crystal  space group  case  functional  result
Ga4AlP4Sb  Imm2  -3% biaxial strain in the (001) plane, other dimensions held  B1WC  computed bandgap 1.15 eV
InGa2AsSb2  Cm, no. 8  -  M06  computed bandgap 0.58 eV
InGa7Se6S2  P3m1  +1% uniaxial strain along [11-20]  rVV10  computed Eg (direct) 0.219 eV
HfTiIr2Zn2Ga2  P-4m2  -  GGA-PBEsol  bulk modulus B 178 GPa